a learned potential, Reuss's bound at 300 K, on a structure that the potential relaxed and DFT didn't predicts that Co₂ZrLuSi₆ [No. 38] has a MLFF Reuss bound on the bulk modulus at room temperature of 138.2 GPa.
a learned potential, Reuss's bound at 300 K, on a structure that the potential relaxed and DFT didn't gives elpasolite CeNaCs₂F₆ a MLFF Reuss bound on the bulk modulus at room temperature of 31.6 GPa.